First-principles data

Within r2SCAN+rVV10, the thallium cadmium indium chloride Tl₂CdInCl₅ [#71] is found to have a calculated band gap of 3.3 eV.
the palladium rhodium telluride Pd₂RhTe₆ [#12] was studied in r2SCAN+rVV10, where its energy of formation equals -0.3 eV/atom.
La6AlBi [P4/mmm] was studied in r2SCAN meta-GGA, where its net spin moment (with spin-orbit coupling) equals 1.71 μB per formula unit.
the indium zirconium sulfide InZrS₂ [#160] was studied in r2SCAN meta-GGA, where its mean Bader basin volume (In) equals 29.4 Å³, its mean Bader basin volume (Zr) equals 12.6 Å³ and its mean Bader basin volume (S) equals 26.0 Å³.
Within r2SCAN+rVV10 shifted to the HSE06 gap, C₁₃H₁₉ClO₃ [#4] is found to have a refractive index at 589 nm (at 15° from a) of 1.60, a refractive index at 589 nm (along b) of 1.62 and a refractive index at 589 nm (at 17° from c) of 1.67.
Within r2SCAN meta-GGA, the calcium iridium palladium silicide Ca₂Ir₃PdSi₄ [#115] is found to have an electrons per atom (filled shells, Ir 5d) of 8.2, a band centre from the Fermi level (filled shells, Ir 5d) of -3.44 eV, an electrons per atom (filled shells, Pd 4d) of 9.3, a band centre from the Fermi level (filled shells, Pd 4d) of -4.38 eV, an electrons per atom (filled shells, Si 3p) of 2.9 and a band centre from the Fermi level (filled shells, Si 3p) of -4.15 eV.
the holmium cobalt silicide Ho₅Co₄Si₁₄ [#14] was studied in r2SCAN meta-GGA, where its mean Bader basin volume (Ho) equals 15.0 Å³, its mean Bader basin volume (Co) equals 13.3 Å³ and its mean Bader basin volume (Si) equals 17.0 Å³.
the lithium europium phosphide Li₆Eu₂P₅ [#139] was studied in r2SCAN meta-GGA, where its states at the Fermi level equals 0.28 per eV per atom.
Within r2SCAN+rVV10, Ta₄OTe₉I₄ [#15] is found to have an energy above hull of 28 meV/atom, a cohesive energy of 4.17 eV/atom, a density of 6.80 g/cm³ and a formation energy with spin-orbit coupling of -0.572 eV/atom.
the V-Mn-Ga compound V₂MnGa [#71] was studied in r2SCAN meta-GGA, where its states at the Fermi level per eV per atom of its element (V 3d) equals 1.08, its states at the Fermi level per eV per atom of its element (Mn 3d) equals 0.62, its states at the Fermi level per eV per atom of its element (Ga 4s) equals 0.028 and its states at the Fermi level per eV per atom of its element (Ga 4p) equals 0.34.
Within r2SCAN+rVV10, C₁₀H₈CoN₂S₂ [#15] is found to have a mean Bader basin volume (N) of 13.4 Å³, a mean Bader basin volume (H) of 6.2 Å³, a mean Bader basin volume (Co) of 12.2 Å³, a mean Bader basin volume (C) of 10.8 Å³ and a mean Bader basin volume (S) of 30.3 Å³.
Within r2SCAN+rVV10, Ba12P6N [R-3] is found to have a resistivity times mean free path along worst axis of 110 ×10⁻¹⁶ Ω m² and a spin polarisation of current of 68 %.
Within r2SCAN+rVV10, the lanthanum bismuth telluride La₃BiTe₂ [#65] is found to have a resistivity times mean free path along worst axis of 25.1 ×10⁻¹⁶ Ω m².
Within r2SCAN meta-GGA, the Y-Mn-Ga compound Y₆Mn₂Ga [#71] is found to have an energy of formation of -0.1 eV/atom.
Within r2SCAN meta-GGA, SrRhPtGa2 [P4/nmm] is found to have a bulk modulus of 106 GPa.
Co12P7 [P-6] was studied in r2SCAN meta-GGA (remark: metallic, and in good metals electrons carry most of the heat), where its bulk over shear modulus equals 2.33, its longitudinal sound speed equals 6.64 km/s, its transverse sound speed equals 3.47 km/s, its mean sound speed equals 3.88 km/s, its Debye temperature equals 526 K and its minimum lattice thermal conductivity equals 1.6 W/(m K).
MAB phase manganese aluminium boride [#65] was studied in r2SCAN meta-GGA, where its mean interband ε2 from 800 to 2500 nm equals 27.
NaRb₂BAs₂ [#12] was studied in r2SCAN+rVV10 shifted to the HSE06 gap, where its refractive index at long wavelengths equals 2.25, its electronic permittivity equals 5.08, its refractive index at 589 nm equals 2.59, its birefringence at long wavelengths equals 0.430, its birefringence at 589 nm equals 0.739 and its onset of direct absorption at 1 per μm equals 2.57 eV.
Bi2NiInO6 [Pc] was studied in r2SCAN+U, where its bulk modulus equals 135 GPa.
Within r2SCAN meta-GGA, the lanthanum rhodium palladium germanide La₂Rh₄PdGe₃ [#115] is found to have a states at the Fermi level of 0.45 per eV per atom.
the Sr-Y-Mg compound Sr₃YMg₄ [#123] was studied in r2SCAN meta-GGA, where its mean Bader charge (Sr) equals 1.13 e, its mean Bader charge (Y) equals 0.90 e and its mean Bader charge (Mg) equals -1.07 e.
Within r2SCAN meta-GGA, the cesium gold carbide CsAuC₂ [#123] is found to have an energy of formation of 0.1 eV/atom.
the Mg-Ga compound Mg₃Ga₁₁ [#71] was studied in r2SCAN meta-GGA, where its resistivity times mean free path along worst axis equals 14.9 ×10⁻¹⁶ Ω m².
strontium pyroantimonate (Sr₂Sb₂O₇) [#74] was studied in r2SCAN meta-GGA, where its hole mass (along c) equals 1.3 m_e, its hole mass (along b) equals 1.8 m_e and its hole mass (along a) equals 6.4 m_e.